Computed values

Compound & Space group & Case & Theory & Remark & Result \\
\hline
Mo$_5$Se$_8$Te$_2$ & - & ultrathin sheet & HSE06 hybrid DFT & - & theoretical largest E$_g$ near the Fermi energy 1.954 eV; theoretical E$_{gap}$ (HOMO-LUMO) 1.954 eV \\
NiAgF$_2$(11$\bar{2}$0) surface & R$\bar{3}$m, no. 166 & t$_{film}$ = 5.8 Å & HISS & - & total magnetic moment per atom 0.5 μ_B/atom \\
In7GaP4As4 & Pmm2 & neutral O interstitial, 32-atom cell, from the pure elements & PBEsol+D3(BJ) & doubtful: it includes the strain energy of another functional's geometry & E$_f$ -1.7 eV \\
O$_{8}$P$_{2}$SrTi & C2/c & Cl$_{O}$ defect (site 4 of 4), x_Cl = 3.12% & EV93 & - & net magnetic moment of the simulation cell (spin only) 1.002 μB; highest spin moment of any atom 0.459 μB \\